According to HSE06 on r²SCAN geometries, C_Si at an a-type edge threading dislocation in SiC (space group No. 186) (4H stacking, [0001] line with b = 1/3⟨11-20⟩, glide on (1-100), lowest-energy reconstruction found for the core, single defect per 10.1 Å length of dislocation) (remark: not checked against measurements) has a most stable charge state (at the core, Fermi level at mid-gap) of 0.00 e and a most stable charge state (in the bulk, Fermi level at mid-gap) of 0.00 e.